First-principles data

At the rev-vdW-DF2 on r2SCAN+rVV10 geometries level, one C atom on free-standing monolayer 1H-WS2 with two S vacancies, one in each face and as close as they can be (remark: r2SCAN+rVV10 missed the one such barrier measured; bonds of the sheet break open; only between two bound sites, not for getting free; leaving the opening costs more; partly strain, at r2SCAN+rVV10's lattice constant) shows a through-sheet diffusion barrier measured from the landing position of 0.57 eV.

At the r2SCAN+rVV10 level, single Fe atom on free-standing ML 1T-HfS2 with a top-bottom S vacancy pair at the shortest possible separation (remark: not checked against measurements) shows a through-plane migration barrier across the sheet from the landing site of 1.59 eV.

According to rev-vdW-DF2 on r2SCAN+rVV10 geometries, Ca/1H-WS2 free-standing monolayer with two adjacent top-face S monovacancies (one Ca atom) (remark: not checked against measurements) has a ΔE‡ for downward passage through the sheet, relative to the landing site on the upper face of 6.98 eV and a through-sheet diffusion barrier from below, starting at the landing site of 7.19 eV.

According to RPBE on r2SCAN+rVV10 geometries, one Pb atom on free-standing graphene with a divacancy whose 4 rim atoms are replaced by N and O in turn (remark: not checked against measurements) has a through-plane migration barrier across the sheet from the landing site of 2.27 eV.

At the RPBE on r2SCAN+rVV10 geometries level, V single atom on freestanding graphene with a one-hexagon pore whose 6 edge atoms are singly passivated by F (remark: not checked against measurements; a trap on the path costs more to leave; leaving the opening costs more) shows a through-plane migration barrier across the sheet from the landing site of 0.38 eV.

At the rev-vdW-DF2 on r2SCAN+rVV10 geometries level, one Hf atom on substrate-free monolayer 1H-WSe2 with an isolated O_Se point defect in the top Se sublayer (remark: not checked against measurements; the top is a crossing of two electronic states; a trap on the path costs more to leave; from below, a trap on the path costs more to leave; the highest hop lies on one face, not in the crossing) shows a ΔE‡ for downward passage through the sheet, relative to the landing site on the upper face of 2.21 eV and a through-sheet diffusion barrier from below, starting at the landing site of 0.20 eV.

At the RPBE on r2SCAN+rVV10 geometries level, a single In adatom on free-standing pristine monolayer h-BN under 4% biaxial tensile strain (remark: not checked against measurements) shows a through-plane migration barrier across the sheet from the landing site of 8.18 eV.

At the RPBE on r2SCAN+rVV10 geometries level, one Pb atom on free-standing monolayer 1H-MoTe2 with O in place of one Te of the upper face (remark: not checked against measurements; the saddle is unconfirmed; assumes that the spin changes freely) shows a ΔE‡ for downward passage through the sheet, relative to the landing site on the upper face of 2.36 eV and a through-sheet diffusion barrier from below, starting at the landing site of 2.47 eV.

At the r2SCAN+rVV10 level, one Cr atom on free-standing monolayer 1H-MoSe2 with two neighbouring empty Se columns (remark: not checked against measurements; assumes that the spin changes freely; leaving the opening costs more) shows a through-plane migration barrier across the sheet from the landing site of 0.24 eV and an activation energy for penetration of the sheet from its lowest-energy site of 0.34 eV.

According to HSE06+rVV10 on r2SCAN+rVV10 geometries, Cs/1H-WSe2 free-standing monolayer with two adjacent top-face Se monovacancies (one Cs atom) (remark: not checked against measurements) has a ΔE‡ for downward passage through the sheet, relative to the landing site on the upper face of 9.59 eV and a through-sheet diffusion barrier from below, starting at the landing site of 9.09 eV.

According to RPBE on r2SCAN+rVV10 geometries, single cesium adatom on suspended monolayer GaSe without defects (remark: not checked against measurements; may not be converged) has a through-plane migration barrier across the sheet from the landing site of 4.51 eV.

At the HSE06+rVV10 on r2SCAN+rVV10 geometries level, single Pb atom on suspended single-layer InSe with one V_Se in the top face (remark: not checked against measurements; assumes that the spin changes freely) shows a ΔE‡ for downward passage through the sheet, relative to the landing site on the upper face of 1.60 eV and a through-sheet diffusion barrier from below, starting at the landing site of 1.11 eV.

At the HSE06-D3(BJ) on r2SCAN+rVV10 geometries level, one Se atom on free-standing monolayer 1H-WS2 with two S vacancies, one in each face and as close as they can be (remark: r2SCAN+rVV10 missed the one such barrier measured; bonds of the sheet break open; assumes that the spin changes freely; partly strain, at r2SCAN+rVV10's lattice constant) shows a through-sheet diffusion barrier measured from the landing position of 4.14 eV.

At the RPBE on r2SCAN+rVV10 geometries level, Mn single atom on freestanding graphene with a one-hexagon pore whose 6 edge atoms are singly passivated by H (remark: not checked against measurements; the highest hop lies on one face, not in the crossing) shows a through-plane migration barrier across the sheet from the landing site of 1.41 eV.